Calculations on substitutional As on the Ni site in cubic Ti2Ni (Fd-3m) (site fraction 1/8) with r2SCAN+rVV10 yield a substitution energy of -1.3 eV.
Calculations on substitutional Mo on the vanadium site in cubic V2W (Fd-3m) (site fraction 1/16) with DFT (PBEsol) yield a substitution energy of 0.5 eV.
Calculations on Pb substituting for Sb in SbAsTe3 (C2/m) (1 in 6) with rVV10 yield a substitution energy of -0.2 eV.
Calculations on substitutional Ag on the Cu site in orthorhombic MgCuO2 (Cmme) (site fraction 1/8) with PET-MAD-S 1.6 (machine-learned potential) yield a substitution energy of 1.5 eV.
With DFT (PBEsol), we obtain for substitutional Ta on the W site in monoclinic WAl5 (C2/c) (site fraction 1/6) a substitution energy of -0.4 eV.
With DFT (PBEsol), we obtain for substitutional Co on the Cu site (site 2 of 2) in triclinic MgCu2Zn10 (P-1) (site fraction 1/4) a substitution energy of -0.1 eV.
With PET-OMat-S (machine-learned potential), we obtain for substitutional Cd on the In site in tetragonal InGa3 (P4mm) (site fraction 1/8) a substitution energy of -0.1 eV.
With DFT (PBEsol), we obtain for Mg substituting for Mn in Heusler Co2MnGa (Fm-3m) (1 in 8) a substitution energy of 0.6 eV.
With rMS-RPBEl, we obtain for substitutional Cd on the Au site in cubic CaAu2In (Fm-3m) (site fraction 1/16) (remark: doubtful: it includes the strain energy of another functional's geometry) a substitution energy of 0.6 eV.
Calculations on W substituting for Ti in ZrTi2Mo (P4/mmm) (1 in 16) with HSE06 hybrid DFT (remark: doubtful: the cells may differ in a second way, such as a distortion that only some of them made, so their differences needn't come from the stated change) yield a substitution energy of -0.3 eV.
Calculations on substitutional Cu on the Zn site (next to 4 Ta and 8 Zn) in tetragonal TaZn3 (P4/mmm) (site fraction 1/24) with HSE06 hybrid DFT yield a substitution energy of -0.2 eV.
With r2SCAN meta-GGA, we obtain for substitutional La on the Lu site in monoclinic LuMoO4 (C2/c) (site fraction 1/4) (remark: doubtful) a substitution energy of 0.4 eV.
Calculations on substitutional As on the Te site (site 3 of 5) in a sheet of In2Ga4Te5Se (site fraction 1/15) with HSE06 hybrid DFT yield a substitution energy of 1.6 eV.
With r2SCAN+SOC, we obtain for substitutional Cu on the Pt site in tetragonal Pt4Ag5 (I4/mmm) (site fraction 1/12) (remark: doubtful) a substitution energy of -0.2 eV.
With HSE06 hybrid DFT, we obtain for substitutional Sn on the As site in trigonal In2Ga4As3Sb3 (P31m) (site fraction 1/9) (remark: doubtful: it includes the strain energy of another functional's geometry) a substitution energy of 1.6 eV.
With HSE06 hybrid DFT, we obtain for substitutional W on the Nb site in cubic NbV2 (Fd-3m) (site fraction 1/8) (remark: doubtful: it includes the strain energy of another functional's geometry) a substitution energy of -0.3 eV.
With r2SCAN+rVV10, we obtain for substitutional B on the C site (next to 1 Nb and 5 Ti) in monoclinic Ti3Nb2C4 (C2/m) (site fraction 1/12) a substitution energy of 1.1 eV.
With DFT (PBEsol), we obtain for substitutional Rh on the Si site (site 1 of 2) in beta-B3Si (site fraction 1/8) a substitution energy of 1.5 eV.
With HSE06 hybrid DFT, we obtain for substitutional Mo on the Mn site in tetragonal Sc2MnGe2 (P4/mbm) (site fraction 1/6) (remark: not the ground state) a substitution energy of 0.4 eV.
With r2SCAN+D3(BJ), we obtain for substitutional Nb on the Pd site in B2 PdCu (site fraction 1/16) a substitution energy of -0.1 eV.
With optB86b-vdW, we obtain for Al substituting for Se in β-InSe (P63/mmc) (1 in 16) (remark: doubtful: it includes the strain energy of another functional's geometry) a substitution energy of 3.0 eV.
Calculations on substitutional Sn on the Bi site in tetragonal Ba2Bi (I4/mmm) (site fraction 1/10) with MACE-MPA-0 (machine-learned potential) yield a substitution energy of 0.8 eV.
With r2SCAN meta-GGA, we obtain for substitutional Zn on the Al site (next to 3 P and 1 Sb) in rhombohedral Al5PAsSb3 (R3m) (site fraction 1/20) a substitution energy of 0.7 eV.
With SOGGA, we obtain for substitutional Sr on the Ba site in orthorhombic Ba2P (Cmce) (site fraction 1/16) (remark: doubtful: it includes the strain energy of another functional's geometry) a substitution energy of 0.0 eV.
Calculations on substitutional S on the As site in tetragonal Ba2Ca2As2O (I4/mmm) (site fraction 1/10) with optB88-vdW (remark: doubtful: it includes the strain energy of another functional's geometry) yield a substitution energy of -1.1 eV.
Calculations on substitutional Pb on the Al site (next to 2 As and 2 P) in monoclinic Ga4Al2P3As3 (Pm) (site fraction 1/4) with r2SCAN+rVV10 yield a substitution energy of 2.6 eV.
Calculations on Cu substituting for Au in CaPdAuAg (I-4m2) (1 in 8) with r2SCAN meta-GGA yield a substitution energy of 1.1 eV.
With r2SCAN meta-GGA, we obtain for Sb substituting for Sn (next to 2 Ge, 1 Si and 1 Sn) in Sn3Ge4Si5 (Cm) (1 in 6) a substitution energy of 0.6 eV.
Calculations on Zr substituting for Ba in rock-salt BaO (Fm-3m) (1 in 16) with DFT (PBEsol) yield a substitution energy of -0.4 eV.
With r2SCAN meta-GGA, we obtain for substitutional Co on the Ni site in hexagonal Ni6CuIn5 (P-6m2) (site fraction 1/18) a substitution energy of 0.9 eV.
Calculations on substitutional Nb on the Cu site in η-Ti4Cu2O (site fraction 1/8) with HSE06 hybrid DFT (remark: doubtful: it includes the strain energy of another functional's geometry) yield a substitution energy of 1.2 eV.
With DFT (PBEsol), we obtain for substitutional Au on the Cu site (site 1 of 2) in tetragonal Cu3AsS4 (I-42m) (site fraction 1/12) a substitution energy of 1.0 eV.